Simulation summary

- hexagonal intermetallic Zr$_3$PtPd$_2$Al$_3$ (10$\bar{1}$0) surface in P$\bar{6}$2m, 11.9 Å thick layer: r2SCAN+SOC work function 3.6 eV
- HfZrS2Te2, Bi substituting for Te (next to 2 Hf and 1 Zr) in a sheet, 25% Bi: mBEEF (remark: doubtful) work function 5.5 eV
- orthorhombic Ge1 O1 Zr3 (100) surface in Cmcm, 3.5 Å thick layer: EV93 work function 3.0 eV
- HfNb2Ga2 in P4/mbm, (100) surface, 17.5 Å film: HSE06 work function 3.9 eV
- monoclinic PdV$_2$Te$_6$ (palladium vanadium telluride) in C2/m, ultrathin sheet, layer number N = 1: LDA work function 5.0 eV
- tetragonal intermetallic Au$_4$Al (101) surface in I4/m, 11.6 Å thick layer: BLYP work function 4.6 eV
- orthorhombic C1 Hf2 N2 Nb2 (010) surface in Imm2, 4.5 Å thick layer: PBEsol work function 3.1 eV
- tetragonal Ti$_2$IrGe$_2$ (titanium iridium germanide) in P4/mnc, (100)-oriented surface, 6.4 Å thick layer: SOGGA work function 3.8 eV
- tetragonal intermetallic RhAg$_2$Zn$_5$ (100) surface in I4/mmm, 5.9 Å thick layer: HSE06 work function 4.2 eV
- monoclinic intermetallic Y$_8$ZnAl$_2$ (100) surface in C2/m, 8.8 Å thick layer: PBEsol+SOC work function 3.3 eV
- tetragonal intermetallic Sc$_5$Pd$_4$Al (110) surface in P4/mmm, 7.0 Å thick layer: r2SCAN work function 3.7 eV
- cubic MnRhTe (manganese rhodium telluride) in F$\bar{4}$3m, (110)-oriented surface, 4.3 Å thick layer: HSEsol (remark: doubtful) work function 4.4 eV
- monoclinic intermetallic Zr$_5$Ru (100) surface in C2/m, 15.4 Å thick layer: HSE06 work function 3.3 eV
- tetragonal intermetallic V$_2$Al$_3$ (110) surface in P4/m, 8.5 Å thick layer: optB86b-vdW work function 4.2 eV
- tetragonal intermetallic CaYPt$_2$ (110) surface in P4/mmm, 12.2 Å thick layer: MS-PBEl work function 3.0 eV
- intermetallic AgAl, (100) thin film, ~9 Å slab cut parallel to the {110} planes of the cubic parent structure: r2SCAN work function 4.1 eV
- orthorhombic intermetallic WRh$_2$ (010) surface in Pnma, 4.3 Å thick layer: WC work function 4.8 eV
- rutile VO$_2$ (110) surface in P4$_2$/mnm, 9.6 Å thick layer: PBEsol work function 5.3 eV [lab value: VO2 (P21/c): work function 4.81 eV]
- BaIrGa2 in R-3m, (11-20) surface, 8.6 Å film: vdW-DF3-opt1 work function 3.4 eV
- intermetallic RhPt$_5$, (100) thin film, thickness ≈ 10 Å, Pd substituted for the outermost Pt: HSE06 work function 5.1 eV
- PtAg3Zn4, (110) film, about 8 Å thick, with Cu for the outermost Ag: HSE06 (remark: doubtful) work function 4.4 eV
- monoclinic intermetallic MgZnGa (010) surface in C2/m, 8.5 Å thick layer: r2SCAN work function 4.4 eV
- rhombohedral CuO$_2$ (copper oxide) in R$\bar{3}$m, ultrathin sheet, 4 layers thick: rev-vdW-DF2 work function 7.8 eV
- CoPd4Al5 in P4/mmm, (101) surface, 11.6 Å film: PBEsol work function 4.3 eV